Simulation summary

Mg3Nb6O11 (P-3m1, #164), (0001)-oriented surface, terminated by half a plane of Mg, with Mg and 3 O beneath, from the bulk band edges; DFT-HSE06; IP: 3.26 eV